First-principles data

| compound | symmetry | case | functional | result |
|---|---|---|---|---|
| rhombohedral Rh2PtNiAl4 | R-3m | - | optB88-vdW | D(E) averaged from about 0.2 eV below to about 0.2 eV above EF 0.584 states/eV per atom |
| TiRhAl2 | I4/mmm | at 4.5 GPa | PBEsol | D(E) averaged from about 0.2 eV below to about 0.2 eV above EF 0.894 states/eV per atom; ⟨vF⟩ 2.197 10⁵ m/s; spin polarization near EF 79.53 %; largest on-site spin moment 0.910 μ_B |
| tetragonal NbRhNi | I4mm | same cell size and shape as NbRhAu | OFR2 | D(E) averaged from about 0.2 eV below to about 0.2 eV above EF 0.655 states/eV per atom; ⟨vF⟩ 2.993 10⁵ m/s |
| tetragonal FeCo2Pd | P4mm | - | HLE17 | D(E) averaged from about 0.2 eV below to about 0.2 eV above EF 0.783 states/eV per atom; ⟨vF⟩ 3.704 10⁵ m/s; spin polarization near EF -70.65 %; largest on-site spin moment 2.947 μ_B |
| hexagonal Pd2CdZn6 | P-62m | - | HSE06 | D(E) averaged from about 0.2 eV below to about 0.2 eV above EF 0.216 states/eV per atom |
| tetragonal BaAu3Ga | I4mm | - | LDA (VWN) | D(E) averaged from about 0.2 eV below to about 0.2 eV above EF 0.444 states/eV per atom |
| tetragonal BaCuAlSi2 | I-4m2 | +1.6% axial strain along [001] at fixed cross-section | PBEsol | D(E) averaged from about 0.2 eV below to about 0.2 eV above EF 0.258 states/eV per atom; strain energy Es 2.095 meV per atom; axial stress under uniaxial loading (tensile positive) 2.023 GPa |
| orthorhombic TaNb2W2Ru | Cmmm | - | GAM | D(E) averaged from about 0.2 eV below to about 0.2 eV above EF 0.876 states/eV per atom |
| PbSi3Ge4 | R3m | -1.5% biaxial strain in the (0001) plane | PBEsol | D(E) averaged from about 0.2 eV below to about 0.2 eV above EF 0.182 states/eV per atom; strain energy Es 4.831 meV per atom; mean in-plane stress σ∥ (positive = tensile) -2.097 GPa |
| orthorhombic NbVW2 | Cmmm | - | PBEsol | D(E) averaged from about 0.2 eV below to about 0.2 eV above EF 0.731 states/eV per atom; ⟨vF⟩ 5.268 10⁵ m/s; Hill-averaged shear modulus GH 95.15 GPa; Young's modulus E in the Hill approximation 253.8 GPa; polarization-averaged intraband plasma energy 7.058 eV; orientationally averaged ρλ figure of merit 7.085 10⁻¹⁶ Ω m² |
| tetragonal CaRhGeSi2 | I4mm | same cell size and shape as SrRhGeSi2 | r²SCAN | D(E) averaged from about 0.2 eV below to about 0.2 eV above EF 0.367 states/eV per atom; polarization-averaged intraband plasma energy 4.183 eV; in-plane Drude plasma frequency 4.058 eV; c-axis unscreened plasma energy 4.423 eV; orientationally averaged ρλ figure of merit 17.36 10⁻¹⁶ Ω m²; basal-plane ρλ 17.98 10⁻¹⁶ Ω m² |
| cubic Pt2CuZn | Fm-3m | - | PBEsol | D(E) averaged from about 0.2 eV below to about 0.2 eV above EF 0.172 states/eV per atom; ⟨vF⟩ 9.819 10⁵ m/s; polarization-averaged intraband plasma energy 5.777 eV; orientationally averaged ρλ figure of merit 14.91 10⁻¹⁶ Ω m² |
| BaCaZn2Ga2 | P-3m1 | - | PBEsol+D3(BJ) | D(E) averaged from about 0.2 eV below to about 0.2 eV above EF 0.440 states/eV per atom |
| rhombohedral Nb4W | R-3m | - | optB88-vdW | D(E) averaged from about 0.2 eV below to about 0.2 eV above EF 1.156 states/eV per atom |
| monoclinic CdCuVO4 | Cm | - | LDA | D(E) averaged from about 0.2 eV below to about 0.2 eV above EF 0.397 states/eV per atom; largest on-site spin moment 0.000 μ_B |
| Heusler HfPd2Sn | - | -0.8% biaxial strain parallel to (001) | r²SCAN | D(E) averaged from about 0.2 eV below to about 0.2 eV above EF 0.374 states/eV per atom; ⟨vF⟩ 5.535 10⁵ m/s; strain energy Es -0.323 meV per atom; mean in-plane stress σ∥ (positive = tensile) 0.251 GPa |